DFT results

Σ3 (111) symmetric tilt grain boundary about the [11̄0] axis in CsCl-type RuAl, with P substituting for Ru, 1.62 at/nm² of solute by r2SCAN meta-GGA (remark: not checked against measurements) => segregation energy relative to the equivalent site in bulk RuAl (negative if bound), most stable site -1.79 eV